First-principles data

formula; case; theory; remark; infrared intensity (per cell, field normal to the surface) [km/mol]
α-cristobalite SiO2(101) surface with 4.9 single silanol groups per nm²; "band of the Si-O stretch of O bonded to Hf and Si (mixed with the Hf-O stretch of O bonded to Hf and Si; one mode per cell) at the reacting site before the step Hf-O-H* + SiMe3(NMe2) → Hf-O-SiMe3* + HNMe2 (earlier: HfCl4 binds at O-H and loses Cl as HCl, then H2O replaces the grafted group's Cl with OH, releasing HCl (three times)), 1.6 nm² supercell"; r²SCAN+rVV10; not checked against measurements; 370